Q: What does GGA-PBEsol give for the (10-10) face of intermetallic YScPd (P-62m, no. 189) (film thickness 6.1 Å)?
A: The vacuum work function is 3.07 eV.

Q: What does vdW-DF3-opt1 give for Mo3Si4Ge2 (C2)?
A: The formation energy is -0.32 eV/atom.

Q: What does r²SCAN give for a neutral Pt_Ge center (8-fold site) in ordered Pt3Ge1.5Si0.5 (C2/m, no. 12) (30-atom supercell, elemental reference states)?
A: The formation energy is 0.35 eV.

Task: estimate the r²SCAN result for the (111) face of Rb2NbCl6 (rubidium niobium chloride) (Fm-3m, no. 225) (film thickness 5.7 Å).
Answer: mean nearest-neighbour distance 2.638 Å, distance between the top and bottom atomic planes of the slab 2.792 Å and minimum atomic pair distance r_min 2.422 Å